When the short-circuited TiB2(0001)/Pca2_1-Hf0.5Zr0.5O2(001)/TiB2(0001) heterostructure with each electrode terminated by its Ti plane (8-cation-plane slab with ordered cations, TiB2 in the AlB2 structure epitaxially strained to the slab, atomically abrupt contacts, no domain walls, zero of polarization at cubic fluorite) is calculated with PBEsol on r²SCAN+rVV10 geometries (remark: the same calculation in r2SCAN+rVV10 missed its lab check; a band edge is near the Fermi level in r2SCAN+rVV10, so carriers may spill into the film; electrons in the film probably pin an interface's barrier; includes any change in the interface's bonding), the ferroelectric modulation of the electron barrier height (polarisation away from minus towards the electrode) is 0.56 eV.

We ran harmonic transition-state theory on r²SCAN+rVV10//rev-vdW-DF2 on the reaction IrCl(CO)3* + B* → Ir(CO)3* + BCl* on Ir(111) precovered with 21.3 B per nm² (1.03 nm² cell) (remark: the same calculation in rev-vdW-DF2 missed its lab check on clean surfaces' barriers; the surface itself rearranges; an adsorbed state may be short-lived; the search may have missed a lower arrangement of the layer; may be too fast, as any rise to the separated fragments isn't counted) and found that its log10 of the forward rate constant in s⁻¹ at 200 °C, per site at unit coverages is 2.5, its log10 of the forward rate constant in s⁻¹ at 300 °C, per site at unit coverages is 4.7 and its log10 of the forward rate constant in s⁻¹ at 400 °C, per site at unit coverages is 6.2.

When tetragonal (P42/nmc) HfO2 with N on 3.12% of the anion sites and F on 3.12% of the anion sites (stress-free, Hf32O60N2F2 cell) is calculated with r²SCAN (remark: the same calculation in r2SCAN+rVV10 missed its lab check; the tetragonal cell is distorted, and is tetragonal only on average), the energy difference from the polar Pca2_1 phase, E − E(Pca2_1) is 65.5 meV per formula unit.

When Ge on As's site in zinc-blende AlAs [F-43m] (charge +1, 2 unpaired electrons, no free-carrier scattering, 1e20 defects/cm³, 300 K, relaxation-time approximation) is calculated with HSE06 (partly with r²SCAN force constants) + T-matrix and Boltzmann transport (remark: the same calculation in r2SCAN missed its lab check on dopants that give free carriers; the defect's scattering is probably a little low; leaves out scattering by the defect's spin or reorientation; rough, as its electronic state depends on the k-points), the cut-off frequency below which phonon modes account for 50% of the lattice heat conduction is 1.6 THz and the MFP below which phonons contribute 50% of the lattice thermal conductivity is 220 nm.

When an O atom (bonded to 4 In; 3.80 Å from the defect) at interstitial H (charge +1; as a hydroxyl; nearest metals In at 2.7 Å, Zn at 2.7 Å, Zn at 2.8 Å, In at 2.8 Å and In at 2.9 Å) in amorphous In-Ga-Zn-O (In:Ga:Zn = 4:1:1) is calculated with LAK on r²SCAN geometries (remark: such values missed their lab check; a learned potential made the glass), the electric quadrupole coupling constant C_Q of the O-17 nucleus is -2.47 MHz.

We ran r²SCAN + transition-state theory on H interstitial in amorphous In-Ga-Zn-O (In:Ga:Zn = 3:1:1) (168-atom model no. 7) (remark: a learned potential made the glass; not checked against measurements) and found that its ratio of proton to deuteron diffusivity at 100 °C is 1.5, its ratio of proton to deuteron diffusivity at 200 °C is 1.5, its ratio of proton to deuteron diffusivity at 300 °C is 1.5 and its ratio of proton to deuteron diffusivity at 400 °C is 1.4.

We ran LDA on Ga- and P-codoped o-Hf0.5Zr0.5O2 (Pca2₁), Ga at 3.12% and P at 3.12% of the cation sublattice (stress-free, single Hf15Zr15GaPO64 special quasirandom structure, collective polarization reversal through the Pbcm intermediate with oxygen crossing the cation planes) (remark: the same calculation in r2SCAN+rVV10 missed its lab check; real films switch at far lower fields) and found that its intrinsic switching field from the maximum slope of the energy path, forward is 31.4 MV/cm and its intrinsic coercive field from the maximum slope of the switching path, backward is 32.3 MV/cm.

We ran HSE06 on r²SCAN geometries on an O atom (bonded to 1 In and 2 Zn; 3.20 Å from the defect) at interstitial H (charge -1; as a hydroxyl; nearest metals Ga at 2.4 Å, Ga at 2.5 Å, In at 2.6 Å, In at 2.7 Å and Zn at 3.2 Å) in amorphous In-Ga-Zn oxide (In:Ga:Zn = 3:1:2) (remark: such values missed their lab check; a learned potential made the glass; it may ionize in a larger cell; metals trap two of the electrons, and in HSE06 such forms are almost never as stable as charge +1) and found that its electric quadrupole coupling constant C_Q of the O-17 nucleus is 2.57 MHz.

When the reaction AlH3(N(CH3)3)* → AlH2(N(CH3)3)* + H* on Al-terminated RuAl(100) precovered with 1.9 dmbd per nm² (1.61 nm² cell, dmbd: 2,3-dimethylbutadiene) is calculated with RPBE//rev-vdW-DF2 (remark: the clean surface's cell may differ in width), the transition-state destabilization relative to the clean surface, both energies referenced to the gas (positive = less stable) is 0.61 eV.

When As-site N adjacent to an As-site vacancy in zinc-blende AsGa [F-43m] (total magnetization (μB): 0 for q = +3, 1 for q = +2) is calculated with HISS (remark: one charge is never the lowest (negative U); such barriers missed their lab check, and real ones can be far lower), the classical hole capture barrier at charge +2 from the configuration coordinate diagram is 0.00 eV and the hole capture barrier from Marcus theory (initial charge state +2) is 0.01 eV.

When the reaction Sn-O-H* + HfCl4 → Sn-O-HfCl3* + HCl (next cycle's ligand exchange; following O-H* + SnCl4 → O-SnCl3* + HCl and then O-SnCl3* + H2O → O-SnCl2(OH)* + HCl and then O-SnCl2(OH)* + H2O → O-SnCl(OH)2* + HCl and then O-SnCl(OH)2* + H2O → O-Sn(OH)3* + HCl; the grafted Sn is bonded to one O and one OH of the surface) on α-cristobalite SiO2(101) with single silanols (one OH per surface Si) at 4.9 per nm² (surface supercell of 1.63 nm²) is calculated with RPBE//r²SCAN+rVV10 (remark: not checked against measurements; the starting surface has a lower form), the binding energy before reaction (negative if bound) is -0.66 eV.

We ran HSE06 at r²SCAN's lattice on Si on Al's site next to interstitial O in alpha-Al2O3 [R-3c] (charge +1, C1 symmetry, local vibrational mode: the 2nd highest of 2, shared by the defect's O and Si) (remark: its lab check passed, but had no case like this) and found that its harmonic wavenumber is 947 cm-1.